Calculated properties

Crystal  Symmetry  System  Theory  Remark  Result
SiH3OCH(CH2N(CH3)2)(CH3) surface species on copper (111)  -  -  rev-vdW-DF2  this method missed its lab check on binding energies; some starts fell apart, so it may be short-lived  harmonic Gibbs free energy of adsorption at 10 Pa and 200 °C 0.61 eV; harmonic Gibbs free energy of adsorption at 10 Pa and 300 °C 0.86 eV; harmonic Gibbs free energy of adsorption at 10 Pa and 400 °C 1.10 eV
the gas-phase reaction AlMe2(O2CH) → AlHMe2 + CO2  -  -  ωB97M(2)//PBE0-D3(BJ)  not checked against measurements  enthalpy of activation, ΔH‡, at T = 298 K for one step 184.8 kJ/mol
amorphous In-Ga-Zn-O (In:Ga:Zn = 2:1:1)  -  Zn atom (neighbours O at 1.91, 1.93 and 1.99 Å; H at 1.73 Å; nearest metal Zn at 2.94 Å; 1.73 Å from the defect) at an O vacancy holding one H (charge -1; as H on metal; the missing O was bonded to 3 In and 1 Zn; nearest metals Zn at 1.9 Å, In at 2.2 Å, In at 2.2 Å, In at 2.8 Å and Zn at 3.5 Å)  LAK on r2SCAN geometries  such values missed their lab check; a learned potential made the glass; it may ionize in a larger cell; metals trap two of the electrons, and in HSE06 such forms are almost never as stable as charge +1; the sign means little, as η is near 1  ⁶⁷Zn C_Q -16.4 MHz; η (EFG) 0.91
gaseous SiF2(NHtBu)  -  name: (tert-butylamido)difluorosilicon  binary-encounter-Bethe (BEB) theory on Hartree-Fock orbitals with an ωB97M-V threshold  not checked against measurements  total ionisation cross section σ_ion for 10 eV electrons 0.187 Å²; total ionisation cross section σ_ion for 12 eV electrons 0.451 Å²; total ionisation cross section σ_ion for 15 eV electrons 1.28 Å²; total ionisation cross section σ_ion for 20 eV electrons 4.17 Å²; total ionisation cross section σ_ion for 30 eV electrons 9.47 Å²; total ionisation cross section σ_ion for 50 eV electrons 14.5 Å²
gas-phase dissociation Mo(OMe)4⁺ → Mo(OMe)3 + OCH3⁺ (rearranged)  -  -  ωB97M-V//ωB97X-D3(BJ)  not checked against measurements  fragmentation energy at 0 K 4.10 eV
C6H14NO3⁻ in water  -  singlet, protonated at alcohol O ×2; ligand, in any protonation state: triethanolamine  ωB97M-V/SMD//B3LYP-D4 with 12 explicit outer waters  -  ⟨Σq_IAO⟩ of the outer waters -0.51 e
W (tungsten)  -  W-vacancy-assisted migration of W-site Sn, path: the lowest for long-range travel  RPBE  -  migration energy ΔE_m 2.16 eV
(0001) surface of β-Si3N4 with 6.0 OH and 6.0 NH groups per square nanometre  -  reaction O-H* + Ru(EtCp)(dmpd) → O-Ru(dmpd)* + EtCpH (Ru(EtCp)(dmpd) = (2,4-dimethylpentadienyl)(ethylcyclopentadienyl)ruthenium), A = 1.50 nm² per cell  HSE06-D3(BJ)//r2SCAN+rVV10  r2SCAN+rVV10 missed its lab check on barriers; the slab has a lower form  ΔE‡ (from the adsorbed state) 1.89 eV; transition-state level, with the zero of energy at the separated reactants 0.84 eV
fluorinated m-ZrO2(-111) with 18.0 F/nm²  -  etch step *ZrF5 + *O + HF(g) + H2O(g) → *ZrF5-F + *O-H + H2O(g) (HF splitting its H-F bond over ZrF5 and O, with H2O as the proton's relay), surface area of 1.33 nm² per cell  r2SCAN+rVV10  the surface is metastable, as it has a lower form  zero-point-energy correction to the reactant co-adsorption energy before reaction 0.22 eV
the reaction Ir(MeCp)(chd)* → Ir(chd)* + (MeCp)* on Ir(111)  -  chd: 1,3-cyclohexadiene  rev-vdW-DF2  this method puts whole depositions too far uphill  reaction energy for separately adsorbed reactants and products -2.94 eV
Ga2O3 in the amorphous state  -  reaction Ga-O + H2O → Ga-OH + H-O of one molecule with one Ga-O bond, attack at the Ga of one GaO4 unit, 1.79 Å bond picked for low final-state energy, leaving O shared by 2 Ga with a bridging angle of 103°  transition-state theory on r2SCAN+rVV10  not checked against measurements; a learned potential made the glass; other bonds change too; the search is unsure in glasses with a metal; the attacked bond doesn't fully break; no tunnelling or back reaction  log10 per-bond rate (s⁻¹, equilibrated with 1 bar of gas, 400 °C) 8.3; log10 per-bond rate (s⁻¹, equilibrated with 1 bar of gas, 900 °C) 7.2
anatase TiO2  I41/amd  Pt on Ti's site  HSE06  not converged with the cell's size; spin-orbit coupling matters here, and is left out; less sure for a partly filled d or f shell; a charge may not be stable; the carriers may be the host's own; the host's gap is unsure  transition level ε(+4/+3) measured from the VBM 0.57 eV; transition level ε(+4/+3) measured down from the CBM 3.11 eV
silanol-terminated SiO2(101) in the α-cristobalite structure, α_OH = 4.9 OH/nm² (single silanols only)  -  reaction O-AlMe2* + N2O → O-AlMe(OMe)* + N2 (oxidant's insertion; following O-H* + AlMe3 → O-AlMe2* + CH4; the grafted Al is bonded to one O and one OH of the surface), A = 1.63 nm² per surface cell  ωB97M-V//r2SCAN+rVV10  not checked against measurements  transition-state energy relative to the adsorbed state 1.92 eV; ΔE‡ measured from the infinitely separated reactants 1.58 eV; reverse barrier from the adsorbed products 5.84 eV; E_a,overall incl. desorption (largest energy increase from any state to a later one) 1.92 eV
amorphous WO3, OH coverage 4.1 nm⁻² (native WOx model)  -  reaction Ru(EtCp)2 → Ru(EtCp)* + EtCp* (Ru(EtCp)2 = bis(ethylcyclopentadienyl)ruthenium), A = 1.46 nm² per cell  r2SCAN+rVV10  one patch of a glass that a learned potential made; the saddle covers only part of the step  Bader partial charge on the reacting W atom in the transition-state structure 2.86 e; Bader partial charge on the reacting O atom in the transition-state structure -1.02 e; Bader partial charge on the reacting Ru atom in the transition-state structure 0.86 e
AlH3(N(CH3)3) adsorbed on Al/Ni-terminated NiAl(110) precovered with 1.2 iPr-amd per nm²  -  1.64 nm² cell, iPr-amd: N,N'-diisopropylacetamidinate  rev-vdW-DF2  this method missed its lab check on clean surfaces; the clean surface's cell may differ in width  change in E_ads with respect to the pristine surface (positive = less strongly bound) 0.31 eV
(10-12) twin boundary of WC-structured MoP  -  -  r2SCAN  not checked against measurements  grain-boundary energy, γ_GB 1.360 J/m2; BFV (boundary free volume per unit area) 0.08 Å
gas-phase dissociation Mo(CO)3(PMe3) → Mo(CO)3 + PMe3  -  -  B2GP-PLYP-D3(BJ)//ωB97X-D3(BJ)  not checked against measurements  bond dissociation energy D_0 2.00 eV
a Ga dangling bond (backed by three N) with added Cl near the interface of Al2SiO5 on GaN(0001)  -  0.8 Å into the GaN from interface 1, the Ga face, (0001), of GaN against Al2SiO5  HSE06  one site in one model  spin-only total magnetic moment of the supercell, charge state +1 1 μ_B; nearest-neighbor distance of the Cl atom, to Ga, charge state +1 2.277 Å; IAO atomic charge of Cl for the defect in charge state +1 -0.01 e; largest local magnetic moment by Hirshfeld analysis, on O, charge state +1 0.62 μ_B
gas-phase dissociation AlMe(OSiMe3)⁺ (rearranged) → Al(OSiMe3) + CH3⁺  -  -  ωB97M-V//ωB97X-D3(BJ)  not checked against measurements  fragmentation energy at 0 K 4.95 eV
adlayer of Me-amd on Al-terminated θ-CuAl2(001)  -  1.83 nm² cell, Me-amd: N,N'-dimethylacetamidinate  optB88-vdW//rev-vdW-DF2  not checked against measurements  coverage-dependent average formation energy per adsorbate, θ = 0.5 nm⁻², relative to CH4, NH3 and H2 in the gas phase 2.18 eV; coverage-dependent average formation energy per adsorbate, θ = 1.1 nm⁻², relative to CH4, NH3 and H2 in the gas phase 2.17 eV; coverage-dependent average formation energy per adsorbate, θ = 1.6 nm⁻², relative to CH4, NH3 and H2 in the gas phase 2.20 eV; coverage-dependent average formation energy per adsorbate, θ = 2.2 nm⁻², relative to CH4, NH3 and H2 in the gas phase 2.27 eV; coverage-dependent average formation energy per adsorbate, θ = 2.7 nm⁻², relative to CH4, NH3 and H2 in the gas phase 2.33 eV; coverage-dependent average formation energy per adsorbate, θ = 3.3 nm⁻², relative to CH4, NH3 and H2 in the gas phase 2.56 eV
zinc-blende InP  F-43m  Ti on In's site, charge +1  HSE06  -  d(Ti–P) for the 4 closest P atoms 2.42 Å; longitudinal force constant Φ_L(Ti–P) for the 4 P atoms nearest to Ti 6.6 eV/Å²
electron-induced heterolysis Rh(PF3)2 → Rh(PF3)⁺ + PF3⁻ in the gas phase  -  -  ωB97M-V//ωB97X-D3(BJ)  not checked against measurements  thermodynamic threshold (T = 0 K) 9.41 eV
bare Si(001)-2×1  -  band of the bend of SiH bonded to two Cl and Ge (the higher in wavenumber of 2 such; one mode per cell) at the reacting site after the step SiH2Cl2(g) → SiHCl2* + H* (at the two atoms of one dimer (bare Si and bare Ge)), in-plane cell area of 2.4 nm²  rev-vdW-DF2  not checked against measurements; the product may have lower forms  integrated IR absorption intensity per cell, polarised along the surface normal 0.7 km/mol
elementary step *MoI3 → *MoI2 + *I on tetragonal-phase MoSi2(110) with mixed Mo/Si termination  -  -  RPBE//rev-vdW-DF2  the saddle has no imaginary mode on a rigid slab  activation energy (E_a) relative to the adsorbed reactant state 0.57 eV